TaCo2Ga (space group Fm-3m), -3.6% biaxial strain in the (001) plane | DFT-HSE06 | net magnetization: 0.5 μB/atom